DFT results

MgTiPd6 (P4/mmm) | DFT (r2SCAN) | color coordinate L*: 85 | a* coordinate in CIELAB color space: 0.00 | b* value: 3 | chroma C*: 3
BaBi5 (Cmmm) | r2SCAN+rVV10 | color coordinate L*: 86 | a* coordinate in CIELAB color space: 0.00 | b* value: -1 | chroma C*: 1
LiPd3Al (Cmcm) | DFT (r2SCAN) | color coordinate L*: 80 | a* coordinate in CIELAB color space: 4 | b* value: 6 | chroma C*: 7
La3SbAs2 (Immm) | r2SCAN+rVV10 | color coordinate L*: 64 | a* coordinate in CIELAB color space: 2 | b* value: -2 | chroma C*: 3